DFT results

We ran HSE on substitutional barium on the hafnium site (Ba_Hf) in monoclinic HfO2 (charge -1, spin 1/2, about C1 symmetry, nucleus: Ba with 8 O at 2.38 to 3.27 Å, part of the defect, 4.43 Å from the atom with the most spin) (remark: this charge is never the stable one; the isotropic part lacks core polarization) and found that its isotropic ¹³⁷Ba hyperfine coupling a is 87.9 MHz and its anisotropic ¹³⁷Ba hyperfine parameter b (A∥ = a + 2b) is 28.0 MHz.